First-principles data

formula & space group & system & theory & remark & result & observed \\
\hline
monoclinic AlCa$_{2}$F$_{8}$ & C2/m & under +3% shear between [100] and [010] & DFT-HSE06 & - & minimum optical phonon frequency ω$_{min}$ at the Γ point (imaginary modes negative) 89.69 cm-1 & - \\
tetragonal CuNbRu$_{2}$ & P4/mmm & - & DFT-HSE06 & - & minimum optical phonon frequency ω$_{min}$ at the Γ point (imaginary modes negative) 145.2 cm-1 & - \\
cubic Al$_{4}$YZr & F$\bar{4}$3m & - & DFT (LDA) & - & minimum optical phonon frequency ω$_{min}$ at the Γ point (imaginary modes negative) 160.8 cm-1 & - \\
tetragonal Ba$_{2}$O$_{6}$SbTl & I4/m & - & DFT (LDA) & - & minimum optical phonon frequency ω$_{min}$ at the Γ point (imaginary modes negative) 47.26 cm-1 & - \\
orthorhombic Se$_{3}$TeZn$_{4}$ & Pmm2 & under +3.6% shear between [100] and [001] & rVV10 & - & minimum optical phonon frequency ω$_{min}$ at the Γ point (imaginary modes negative) 43.61 cm-1 & - \\
orthorhombic CdO$_{6}$PtSn$_{2}$ & Cmmm & under uniaxial strain of +1.5% in the [001] direction, other dimensions fixed & DFT-PBEsol & - & minimum optical phonon frequency ω$_{min}$ at the Γ point (imaginary modes negative) 57.94 cm-1 & - \\
hexagonal BPt$_{2}$ & P6$_{3}$/mmc & under +1.12% shear between [0001] and [11$\bar{2}$0] & PET-OMat-S (machine-learned potential) & - & minimum optical phonon frequency ω$_{min}$ at the Γ point (imaginary modes negative) 19.53 cm-1 & - \\
tetragonal Ge$_{2}$Si$_{3}$Sn & I$\bar{4}$m2 & -1.2% strain applied along the [001] axis & PET-MAD-S 1.6 (machine-learned potential) & - & minimum optical phonon frequency ω$_{min}$ at the Γ point (imaginary modes negative) 70.85 cm-1; average lattice thermal conductivity at 300 K 26.23 W/(m·K); basal-plane (⊥ c) lattice thermal conductivity at T = 300 K 31.63 W/(m·K); average lattice thermal conductivity of the isotopically pure crystal at 300 K 28.95 W/(m·K) & - \\
CdZn3Se2Te2 & Cm & +1.2% biaxial strain in the (001) plane & Stillinger-Weber (force field) & - & minimum optical phonon frequency ω$_{min}$ at the Γ point (imaginary modes negative) 71.15 cm-1 & - \\
hexagonal ScZn$_{2}$ & P6/mmm & -3% equibiaxial strain in (0001) & DFT-PBEsol & - & minimum optical phonon frequency ω$_{min}$ at the Γ point (imaginary modes negative) 113.5 cm-1 & - \\
trigonal PbPtS$_{6}$Zr & P3m1 & keeping the ZrSnPtS$_{6}$ lattice & r2SCAN+rVV10 & - & minimum optical phonon frequency ω$_{min}$ at the Γ point (imaginary modes negative) 21.59 cm-1 & - \\
orthorhombic NiSi$_{3}$VZr & Amm2 & - & MACE-MPA-0 (machine-learned potential) & - & minimum optical phonon frequency ω$_{min}$ at the Γ point (imaginary modes negative) 120.5 cm-1 & - \\
tetragonal AuSn$_{3}$Sr & I4mm & - & PET-OMAD-S (machine-learned potential) & - & minimum optical phonon frequency ω$_{min}$ at the Γ point (imaginary modes negative) 29.94 cm-1 & - \\
L12 ZrPt3 & Pm-3m & +0.75% biaxial strain in the (001) plane & DFT (LDA) & - & minimum optical phonon frequency ω$_{min}$ at the Γ point (imaginary modes negative) 117.1 cm-1 & - \\
SnGe & P63mc & - & DFT-PBEsol & metallic, and in good metals electrons carry most of the heat; the lattice part leaves out scattering by electrons, so may be too high & minimum optical phonon frequency ω$_{min}$ at the Γ point (imaginary modes negative) 34.34 cm-1; average lattice thermal conductivity at 300 K 24.77 W/(m·K); basal-plane (⊥ c) lattice thermal conductivity at T = 300 K 24.97 W/(m·K); lattice thermal conductivity κ$_{L}$ along c at 300 K 24.39 W/(m·K); average lattice thermal conductivity of the isotopically pure crystal at 300 K 26.64 W/(m·K) & - \\
tetragonal HgMgSe$_{2}$ & I$\bar{4}$2d & - & DFT-r2SCAN & - & minimum optical phonon frequency ω$_{min}$ at the Γ point (imaginary modes negative) 27.99 cm-1; average lattice thermal conductivity at 300 K 0.934 W/(m·K); basal-plane (⊥ c) lattice thermal conductivity at T = 300 K 0.927 W/(m·K); average lattice thermal conductivity of the isotopically pure crystal at 300 K 0.943 W/(m·K) & - \\
orthorhombic Cd$_{3}$S$_{2}$Se & Immm & P = 1.5 GPa & DFT-HSE06 & - & minimum optical phonon frequency ω$_{min}$ at the Γ point (imaginary modes negative) 61.23 cm-1 & - \\
CoCu5 & P4/mmm & +2.25% uniaxial strain along [001] & DFT-HSE06 & doubtful: the result may have an error that comes from the set-up or the analysis & minimum optical phonon frequency ω$_{min}$ at the Γ point (imaginary modes negative) -131.5 cm-1 & - \\
cubic AlCdRh$_{2}$ & Fm$\bar{3}$m & - & DFT-PBEsol & - & minimum optical phonon frequency ω$_{min}$ at the Γ point (imaginary modes negative) 176.7 cm-1 & - \\
monoclinic Br$_{2}$ClHRb$_{4}$ & P2/m & under uniaxial strain of -3% in the [001] direction, other dimensions fixed & DFT-PBEsol & - & minimum optical phonon frequency ω$_{min}$ at the Γ point (imaginary modes negative) 32.37 cm-1 & - \\
Ba3Sb2O8 & R-3m & - & DFT-r2SCAN & - & minimum optical phonon frequency ω$_{min}$ at the Γ point (imaginary modes negative) -51.92 cm-1 & - \\
rhombohedral GeSi$_{2}$Sn$_{2}$ & R$\bar{3}$m & -1.6% equibiaxial strain in (0001) & DFT-PBEsol & - & minimum optical phonon frequency ω$_{min}$ at the Γ point (imaginary modes negative) 28.37 cm-1 & - \\
monoclinic PbSe$_{3}$TeZn$_{3}$ & Pm & - & DFT-PBEsol & - & minimum optical phonon frequency ω$_{min}$ at the Γ point (imaginary modes negative) 35.56 cm-1; one-third of the trace of the high-frequency dielectric tensor 9.207; n$_{∞}$ (orientational average) 3.034 & - \\
trigonal AsF$_{6}$InV & P3 & keeping the VInSbF$_{6}$ lattice & DFT-PBEsol & - & minimum optical phonon frequency ω$_{min}$ at the Γ point (imaginary modes negative) 80.22 cm-1 & - \\
VPd2 & Immm & -2.4% uniaxial strain along [001], other dimensions held & DFT-r2SCAN & - & minimum optical phonon frequency ω$_{min}$ at the Γ point (imaginary modes negative) 143.7 cm-1 & - \\
LaCo2PbSi & I4mm & - & DFT-r2SCAN & - & minimum optical phonon frequency ω$_{min}$ at the Γ point (imaginary modes negative) 107.6 cm-1 & - \\
Ga3AlPAs3 & Pmm2 & +1.5% biaxial strain in the (001) plane, other dimensions held & r2SCAN+D4 & - & minimum optical phonon frequency ω$_{min}$ at the Γ point (imaginary modes negative) 78.49 cm-1; one-third of the trace of the high-frequency dielectric tensor 10.28; n$_{∞}$ (orientational average) 3.206 & - \\
tetragonal AlC$_{2}$Hf & P4/mmm & -2.4% strain applied along the [001] axis & DFT-PBEsol & - & minimum optical phonon frequency ω$_{min}$ at the Γ point (imaginary modes negative) 188.9 cm-1 & - \\
orthorhombic Se$_{2}$Sn & C222$_{1}$ & - & DFT-r2SCAN & - & minimum optical phonon frequency ω$_{min}$ at the Γ point (imaginary modes negative) -27.64 cm-1; one-third of the trace of the high-frequency dielectric tensor 6.388; n$_{∞}$ (orientational average) 2.527 & Se2Sn (P-3m1): electronic permittivity 10.7 (in the basal plane, infrared reflectivity), refractive index 3.26 (at 589 nm, middle principal value) \\
orthorhombic C$_{2}$NV$_{3}$ & Immm & +1.5% equibiaxial strain in (001) & DFT-r2SCAN & - & minimum optical phonon frequency ω$_{min}$ at the Γ point (imaginary modes negative) -95.75 cm-1 & - \\
orthorhombic Mg$_{2}$RaS$_{2}$Te & Immm & keeping the RaMg$_{2}$SeS$_{2}$ lattice & DFT-PBEsol & - & minimum optical phonon frequency ω$_{min}$ at the Γ point (imaginary modes negative) 34.61 cm-1 & - \\
tetragonal Se$_{4}$SiTl$_{2}$Zn & I$\bar{4}$2m & - & DFT-PBEsol & - & minimum optical phonon frequency ω$_{min}$ at the Γ point (imaginary modes negative) 15.55 cm-1 & - \\